r²SCAN gives S-site P (P_S) (3-fold site) in a sheet of Pd3V2S8 (3.12% P-doped) a highest spin moment of any atom of 0.335 μ_B.
r²SCAN gives Cs6Na3Ir3OCl17 (P1) a highest spin moment of any atom of 0.496 μ_B.
LDA+U predicts that Na2ScCrO4 (P2/m) has a highest spin moment of any atom of 2.958 μ_B.
r²SCAN gives Sr2MnSi2O7 (P-42_1m) a highest spin moment of any atom of 4.204 μ_B.